Calculated properties

## Ba8Co5Ge7O28 [P1]
r2SCAN+U results
average volume per atom: 16.3 Å³ per atom